With HISS+SOC, we obtain for the (100) surface of InGa3Al2As6 [C2] (6.1 Å film) a calculated Eg (direct) of 1.113 eV. With HSE, we obtain for KICl2 [C2/c, no. 15] a calculated Eg (direct) of 3.454 eV. Calculations on the (11-20) surface of delafossite CuAlO2 [R-3m] (10.0 Å film) with PBEsol+D3(BJ) yield a calculated Eg (direct) of 1.639 eV. With WC, we obtain for the (100) surface of Cd6S5Te [C2, no. 5] (12.6 Å thick film) a calculated Eg (direct) of 1.377 eV.